Calculated properties

compound & symmetry & case & functional & electron work function [eV] \\
\hline
MgIn3Sn2 & No. 65 & (010)-oriented surface, 7.1 Å slab & HISS & 4.16 \\